## MnSnF6 [P-1]
PBEsol results
Hill-averaged shear modulus G_H: 18.69 GPa
polycrystalline Young's modulus (Hill): 37.66 GPa
maximum local spin moment: 4.287 Bohr magnetons
ν_VRH: 0.007
isotropic aggregate V_P: 3.120 km s⁻¹
S-wave velocity of the polycrystalline material: 2.198 km s⁻¹

## Co5Si [P-62m]
PET-OMat-S (machine-learned potential) results
Hill-averaged shear modulus G_H: 86.46 GPa
polycrystalline Young's modulus (Hill): 224.9 GPa
C11: 314.2 GPa
C12: 148.4 GPa
C13: 104.5 GPa
C33: 348.1 GPa

## Mn2CoPt [P4/mmm]
PET-OMat-S (machine-learned potential) results
Hill-averaged shear modulus G_H: 68.16 GPa
polycrystalline Young's modulus (Hill): 180.8 GPa
ν_VRH: 0.326
isotropic aggregate V_P: 4.863 km s⁻¹
S-wave velocity of the polycrystalline material: 2.470 km s⁻¹
θ_D from elastic constants: 345.9 K

## Rb2PbHfSe4 [P2/m], in the unit cell of K2PbHfSe4
PET-OMat-S (machine-learned potential) results
Hill-averaged shear modulus G_H: 23.96 GPa
polycrystalline Young's modulus (Hill): 60.50 GPa
ν_VRH: 0.263
isotropic aggregate V_P: 3.486 km s⁻¹
S-wave velocity of the polycrystalline material: 1.978 km s⁻¹
θ_D from elastic constants: 211.7 K